First-principles data

Formula & Space group & Functional & Remark & Excess enthalpy over a mechanical mixture of R3m SrPdZnGa and R3m SrAgZnGa [meV/atom] \\
\hline
Sr3AgPd2Zn3Ga3 & Cm & r2SCAN & doubtful & 7.231 \\